DFT results

Be diffusion via vacancies in Ni3Si (Pm-3m) (at a Ni lattice site with a paired Ni vacancy, rich limits bounded by the pure elements or by spontaneously forming vacancies, no competing compounds included) was studied in PBEsol on r²SCAN geometries (remark: the same calculation in r2SCAN missed its lab check; an upper bound; diffusion in real samples may be far faster), where its Q with thermal equilibrium vacancies (Ni-rich limit) equals 2.74 eV and its Q with thermal equilibrium vacancies (Si-rich limit) equals 2.03 eV.

Within RPBE on r²SCAN geometries, Nb diffusion via vacancies in W2C (P-31m) (at a W lattice site with a paired W vacancy, rich limits bounded by the pure elements or by spontaneously forming vacancies, no competing compounds included) (remark: the same calculation in r2SCAN missed its lab check; diffusion in real samples may be far faster) is found to have a Q with thermal equilibrium vacancies (W-rich limit) of 4.37 eV and a Q with thermal equilibrium vacancies (C-rich limit) of 4.32 eV.

Y diffusion via vacancies in RuAl (Pm-3m) (at an Al lattice site with a paired Al vacancy, rich limits bounded by the pure elements or by spontaneously forming vacancies, no competing compounds included) was studied in RPBE on r²SCAN geometries (remark: the same calculation in r2SCAN missed its lab check; a structure wasn't relaxed in its final electronic state; an upper bound; the vacancy wasn't relaxed in its final electronic state; diffusion in real samples may be far faster), where its Q with thermal equilibrium vacancies (Ru-rich limit) equals 4.95 eV and its Q with thermal equilibrium vacancies (Al-rich limit) equals 6.22 eV.

Within RPBE on r²SCAN geometries, La diffusion via vacancies in Ta2C (P-3m1) (at a Ta lattice site with a paired Ta vacancy, rich limits bounded by the pure elements or by spontaneously forming vacancies, no competing compounds included) (remark: the same calculation in r2SCAN missed its lab check; diffusion in real samples may be far faster) is found to have a Q with thermal equilibrium vacancies (Ta-rich limit) of 7.23 eV and a Q with thermal equilibrium vacancies (C-rich limit) of 6.24 eV.

Within RPBE on r²SCAN geometries, Mn diffusion via vacancies in TaN (P-6m2) (at a N lattice site with a paired N vacancy, rich limits bounded by the pure elements or by spontaneously forming vacancies, no competing compounds included) (remark: the same calculation in r2SCAN missed its lab check; diffusion in real samples may be far faster) is found to have a Q with thermal equilibrium vacancies (Ta-rich limit) of 5.09 eV and a Q with thermal equilibrium vacancies (N-rich limit) of 6.97 eV.

Os diffusion via vacancies in ScAl (Pm-3m) (solute Os substituted for Sc plus an Sc vacancy as the starting pair, whose minimum-energy configuration has Os on the Al site, rich conditions bounded by the pure elements or by vacancies forming spontaneously, ignoring competing phases) was studied in PBEsol on r²SCAN geometries (remark: the same calculation in r2SCAN missed its lab check; diffusion in real samples may be far faster), where its Q with thermal equilibrium vacancies (Sc-rich limit) equals 2.44 eV and its Q with thermal equilibrium vacancies (Al-rich limit) equals 1.51 eV.

Co diffusion via vacancies in NiSi2 (Fm-3m) (at a Ni lattice site with a paired Ni vacancy, rich limits bounded by the pure elements or by spontaneously forming vacancies, no competing compounds included) was studied in optB86b-vdW on r²SCAN geometries (remark: the same calculation in r2SCAN missed its lab check; an upper bound; diffusion in real samples may be far faster), where its Q with thermal equilibrium vacancies (Ni-rich limit) equals 5.80 eV and its Q with thermal equilibrium vacancies (Si-rich limit) equals 4.82 eV.

Be migration by the vacancy mechanism in NbC (Fm-3m) (on C's site, paired with a vacancy of C, rich limits set by the pure elements or spontaneous vacancies, ignoring other compounds) was studied in DFT-r2SCAN (remark: this method missed its lab check; sensitive to the numerical settings; diffusion in real samples may be far faster), where its Q with thermal equilibrium vacancies (Nb-rich limit) equals 2.44 eV and its Q with thermal equilibrium vacancies (C-rich limit) equals 2.50 eV.

Within optB86b-vdW on r²SCAN geometries, Mn migration by the vacancy mechanism in RuTi (Pm-3m) (on Ru's site, paired with a vacancy of Ru, rich limits set by the pure elements or spontaneous vacancies, ignoring other compounds) (remark: the same calculation in r2SCAN missed its lab check; an upper bound; diffusion in real samples may be far faster) is found to have a Q with thermal equilibrium vacancies (Ru-rich limit) of 6.75 eV and a Q with thermal equilibrium vacancies (Ti-rich limit) of 5.22 eV.

Sb diffusion via vacancies in Zr (P6_3/mmc) (on the Zr sublattice, in a pair with one Zr vacancy) was studied in optB86b-vdW on r²SCAN geometries (remark: the same calculation in r2SCAN missed its lab check on differences between solutes), where its intrinsic diffusion activation energy (equilibrium vacancies) equals 2.96 eV and its Q at fixed vacancy concentration equals 0.79 eV.

Fe diffusion via vacancies in V2N (P-31m) (substitutional on the V site, paired with a V vacancy, chemical potentials limited by the elemental phases or spontaneous vacancy formation, competing compounds neglected) was studied in RPBE on r²SCAN geometries (remark: the same calculation in r2SCAN missed its lab check; diffusion in real samples may be far faster), where its Q with thermal equilibrium vacancies (V-rich limit) equals 4.56 eV and its Q with thermal equilibrium vacancies (N-rich limit) equals 3.29 eV.

Ir diffusion via vacancies in TiC (Fm-3m) (at a Ti lattice site with a paired Ti vacancy, rich limits bounded by the pure elements or by spontaneously forming vacancies, no competing compounds included) was studied in DFT-r2SCAN (remark: this method missed its lab check; diffusion in real samples may be far faster), where its Q with thermal equilibrium vacancies (Ti-rich limit) equals 10.93 eV and its Q with thermal equilibrium vacancies (C-rich limit) equals 10.13 eV.

Rh diffusion via vacancies in TaC (Fm-3m) (at a C lattice site with a paired C vacancy, rich limits bounded by the pure elements or by spontaneously forming vacancies, no competing compounds included) was studied in PBEsol on r²SCAN geometries (remark: the same calculation in r2SCAN missed its lab check; diffusion in real samples may be far faster), where its Q with thermal equilibrium vacancies (Ta-rich limit) equals 2.91 eV and its Q with thermal equilibrium vacancies (C-rich limit) equals 3.34 eV.

Within RPBE on r²SCAN geometries, Ni diffusion via vacancies in Os (P6_3/mmc) (on the Os sublattice, in a pair with one Os vacancy) (remark: the same calculation in r2SCAN missed its lab check on differences between solutes) is found to have an intrinsic diffusion activation energy (equilibrium vacancies) of 5.52 eV and a Q at fixed vacancy concentration of 2.44 eV.

Within RPBE on r²SCAN geometries, Pd diffusion via vacancies in OsAl (Pm-3m) (at an Al lattice site with a paired Al vacancy, rich limits bounded by the pure elements or by spontaneously forming vacancies, no competing compounds included) (remark: the same calculation in r2SCAN missed its lab check; a lower, disordered structure isn't counted; an upper bound; diffusion in real samples may be far faster) is found to have a Q with thermal equilibrium vacancies (Os-rich limit) of 5.34 eV and a Q with thermal equilibrium vacancies (Al-rich limit) of 6.07 eV.

Within optB86b-vdW on r²SCAN geometries, Hf migration by the vacancy mechanism in TiN (Fm-3m) (on Ti's site, paired with a vacancy of Ti, rich limits set by the pure elements or spontaneous vacancies, ignoring other compounds) (remark: the same calculation in r2SCAN missed its lab check; diffusion in real samples may be far faster) is found to have a Q with thermal equilibrium vacancies (Ti-rich limit) of 7.02 eV and a Q with thermal equilibrium vacancies (N-rich limit) of 4.50 eV.

Ca migration by the vacancy mechanism in Pd2Si (P-62m) (on Pd's site, paired with a vacancy of Pd, rich limits set by the pure elements or spontaneous vacancies, ignoring other compounds) was studied in PBEsol on r²SCAN geometries (remark: the same calculation in r2SCAN missed its lab check; diffusion in real samples may be far faster), where its Q with thermal equilibrium vacancies (Pd-rich limit) equals 2.83 eV and its Q with thermal equilibrium vacancies (Si-rich limit) equals 1.68 eV.

Vacancy-mediated Rh self-diffusion in RhAl (Pm-3m) (self-diffusion, X-rich limits taken at the pure elements or where vacancies form spontaneously, without other compounds of the system) was studied in RPBE on r²SCAN geometries (remark: the same calculation in r2SCAN missed its lab check; diffusion in real samples may be far faster), where its Q with thermal equilibrium vacancies (Rh-rich limit) equals 4.75 eV and its Q with thermal equilibrium vacancies (Al-rich limit) equals 3.17 eV.

Ni diffusion via vacancies in NbSi2 (P6_222) (at a Si lattice site with a paired Si vacancy, rich limits bounded by the pure elements or by spontaneously forming vacancies, no competing compounds included) was studied in RPBE on r²SCAN geometries (remark: the same calculation in r2SCAN missed its lab check; diffusion in real samples may be far faster), where its Q with thermal equilibrium vacancies (Nb-rich limit) equals 2.22 eV and its Q with thermal equilibrium vacancies (Si-rich limit) equals 3.01 eV.

Hf migration by the vacancy mechanism in W (Pm-3n) (on W's site, paired with a vacancy of W) was studied in optB86b-vdW on r²SCAN geometries (remark: the same calculation in r2SCAN missed its lab check on differences between solutes), where its intrinsic diffusion activation energy (equilibrium vacancies) equals 6.52 eV and its Q at fixed vacancy concentration equals 2.92 eV.

Nb diffusion via vacancies in ZrC (Fm-3m) (at a Zr lattice site with a paired Zr vacancy, rich limits bounded by the pure elements or by spontaneously forming vacancies, no competing compounds included) was studied in RPBE on r²SCAN geometries (remark: the same calculation in r2SCAN missed its lab check; a lower path may be missing; may be too low, as another hop didn't converge; diffusion in real samples may be far faster), where its Q with thermal equilibrium vacancies (Zr-rich limit) equals 11.23 eV and its Q with thermal equilibrium vacancies (C-rich limit) equals 10.36 eV.

Ge diffusion via vacancies in TiTaN2 (I4_1/amd) (ordered alloy, substitutional on the N site, paired with a N vacancy) was studied in optB86b-vdW on r²SCAN geometries (remark: the same calculation in r2SCAN missed its lab check; diffusion in real samples may be far faster), where its Ea for diffusion, equilibrium cv, vs. N2 equals 4.65 eV.

Ti diffusion via vacancies in WC (P-6m2) (at a W lattice site with a paired W vacancy, rich limits bounded by the pure elements or by spontaneously forming vacancies, no competing compounds included) was studied in optB86b-vdW on r²SCAN geometries (remark: the same calculation in r2SCAN missed its lab check; may not be converged with the cell's size; diffusion in real samples may be far faster), where its Q with thermal equilibrium vacancies (W-rich limit) equals 9.96 eV and its Q with thermal equilibrium vacancies (C-rich limit) equals 9.47 eV.

Within RPBE on r²SCAN geometries, vanadium diffusion via vacancies in Hf (P6_3/mmc) (on the Hf sublattice, in a pair with one Hf vacancy) (remark: the same calculation in r2SCAN missed its lab check on differences between solutes) is found to have an intrinsic diffusion activation energy (equilibrium vacancies) of 2.91 eV and a Q at fixed vacancy concentration of 0.67 eV.

Ga diffusion via vacancies in TiAlN2 (I4_1/amd) (ordered alloy, substitutional on the N site, paired with a N vacancy) was studied in PBEsol on r²SCAN geometries (remark: the same calculation in r2SCAN missed its lab check; diffusion in real samples may be far faster), where its Ea for diffusion, equilibrium cv, vs. N2 equals 6.39 eV.

Ni migration by the vacancy mechanism in TiSi2 (Cmcm) (on Si's site, paired with a vacancy of Si, axes a < c < b, rich limits set by the pure elements or spontaneous vacancies, ignoring other compounds) was studied in DFT-r2SCAN (remark: this method missed its lab check; diffusion in real samples may be far faster), where its Q with thermal equilibrium vacancies (Ti-rich limit) equals 1.65 eV and its Q with thermal equilibrium vacancies (Si-rich limit) equals 2.36 eV.

Au migration by the vacancy mechanism in IrO2 (P42/mnm) (on Ir's site, paired with a vacancy of Ir, rich limits set by the pure elements or spontaneous vacancies, ignoring other compounds) was studied in PBEsol on r²SCAN geometries (remark: the same calculation in r2SCAN missed its lab check; a structure wasn't relaxed in its final electronic state; diffusion in real samples may be far faster), where its Q with thermal equilibrium vacancies (Ir-rich limit) equals 7.28 eV and its Q with thermal equilibrium vacancies (O-rich limit) equals 4.63 eV.

K diffusion via vacancies in ZrSi2 (Cmcm) (Si-site substitution with a V_Si partner, c < a < b setting, rich conditions bounded by elemental references or zero vacancy formation energy, other phases neglected) was studied in DFT-r2SCAN (remark: this method missed its lab check; diffusion in real samples may be far faster), where its Q with thermal equilibrium vacancies (Zr-rich limit) equals 0.87 eV and its Q with thermal equilibrium vacancies (Si-rich limit) equals 1.67 eV.

Ta migration by the vacancy mechanism in HfC (Fm-3m) (on Hf's site, paired with a vacancy of Hf, rich limits set by the pure elements or spontaneous vacancies, ignoring other compounds) was studied in DFT-r2SCAN (remark: this method missed its lab check; diffusion in real samples may be far faster), where its Q with thermal equilibrium vacancies (Hf-rich limit) equals 14.54 eV and its Q with thermal equilibrium vacancies (C-rich limit) equals 13.10 eV.

Within DFT-r2SCAN, Ir diffusion via vacancies in Ti (P6_3/mmc) (on the Ti sublattice, in a pair with one Ti vacancy) (remark: this method missed its lab check on differences between solutes; a lower path may be missing) is found to have an intrinsic diffusion activation energy (equilibrium vacancies) of 2.99 eV and a Q at fixed vacancy concentration of 0.65 eV.

Sb diffusion via vacancies in TaSi2 (P6_222) (at a Si lattice site with a paired Si vacancy, rich limits bounded by the pure elements or by spontaneously forming vacancies, no competing compounds included) was studied in DFT-r2SCAN (remark: this method missed its lab check; diffusion in real samples may be far faster), where its Q with thermal equilibrium vacancies (Ta-rich limit) equals 1.83 eV and its Q with thermal equilibrium vacancies (Si-rich limit) equals 2.52 eV.

Ni diffusion via vacancies in V2AlC (P6_3/mmc) (on the Al sublattice, in a pair with one Al vacancy) was studied in DFT-r2SCAN (remark: this method missed its lab check; diffusion in real samples may be far faster), where its Q with thermal equilibrium vacancies (relative to bulk Al) equals 3.98 eV.